rhombohedral YOF(01-12) deposited on cubic Au(111) was studied in r2SCAN+rVV10 (remark: an idealized interface; this method failed its lab check), where its ion-clamped inverse interfacial capacitance C_i⁻¹ equals 1.6 m²/F and its ΔEOT in the optical (ion-clamped) limit equals 0.5 Å.
NiSi2(001)/Si(001), H interstitial at the interface (1.69×10¹⁴ per cm²) was studied in r²SCAN (remark: another sort of site lies lower; an idealized interface; this method failed its lab check), where its impurity energy at the interface relative to the Si interior equals -1.38 eV, its energy of segregation to the interface from within NiSi2 equals -1.59 eV, its partition energy in NiSi2 relative to Si equals 0.22 eV and its electron barrier change due to interface doping, Φ_Bn(doped) − Φ_Bn(clean) equals -0.10 eV.
AlGaN2(000-1) with a NiGa overlayer was studied in r2SCAN with HSE06 band edges (remark: this method failed its lab check), where its φ_Bn equals 2.05 eV and its φ_Bp equals 2.13 eV.
Within r2SCAN+rVV10 with HSE06 band edges, Fd-3m TiW(100) [bcc (100)] on Fm-3m CaTe(100) (remark: this method failed a lab check: a barrier's change between two metals on one substrate) is found to have a φ_Bn of 0.06 eV and a φ_Bp of 1.96 eV.
Within r2SCAN+rVV10 with HSE06 band edges, P213 PtAl(100) on Pnma GeS(001) (remark: this method failed a lab check: a barrier's change between two metals on one substrate) is found to have a φ_Bn of 1.34 eV and a φ_Bp of 0.35 eV.
cubic La2Zr2O7(110) deposited on hexagonal Ti(0001) was studied in r2SCAN+rVV10 (remark: this method missed its lab check), where its film-normal component of the film material's bulk static dielectric tensor equals 28.1 and its bulk high-frequency dielectric constant of the film material along the film normal equals 4.48.
Within r²SCAN, a-ZrO2 with a largely disordered LaY overlayer, with 7 interfacial O atoms per nm² (remark: a learned potential made the glass; this method failed its lab check) is found to have an effective work function of 3.596 eV.
Within HSE06 with r2SCAN's spin-orbit shift, a Mo0.75W0.25S2/WTe2 van der Waals heterostructure is found to have a calculated E_g(bottom layer) of 1.139 eV and a calculated E_g(top layer) of 2.064 eV.
Within r2SCAN+rVV10, cubic Cs(110) deposited on cubic LiZnP(110) (remark: this method failed a lab check: work of separation) is found to have an ideal work of separation of 0.39 J m⁻².
the Si/a-LaNbO4 interface was studied in dielectric-dependent PBE0 (remark: a learned potential made the glass; this method failed its lab check), where its calculated band-gap energy of the gate insulator equals 5.364 eV.
Within r2SCAN+rVV10, trigonal Ta2N(11-2-1) deposited on tetragonal Pt2Si(101) is found to have an ideal work of separation of 3.28 J m⁻², a shortest nearest-neighbour distance across the interface of 2.60 Å and a work function difference (film minus the substrate) of -0.73 eV.
Within r²SCAN, amorphous BeO on GaAs (remark: a learned potential made the glass; this method failed its lab check) is found to have a dielectric film density of 2.383 g/cm3 and a gate dielectric optical permittivity ε_opt of 2.650.